When ScCaRbCl6 (space group #163) is calculated with r2SCAN+rVV10, the bulk over shear modulus is 2.55, the longitudinal sound speed is 3.31 km/s, the transverse sound speed is 1.68 km/s, the mean sound speed is 1.89 km/s, the Debye temperature is 179 K and the minimum lattice thermal conductivity is 0.38 W/(m K).
When Y2Pt8B (space group Amm2) is calculated with r²SCAN, the field gradient Vzz (Y) is 3.44 ×10²¹ V/m², the field gradient's asymmetry (Y) is 0.91, the field gradient Vzz (B) is 1.44 ×10²¹ V/m², the field gradient's asymmetry (B) is 0.64, the quadrupole coupling size (B) is 1.41 MHz and the highest NQR line (B) is 0.751 MHz.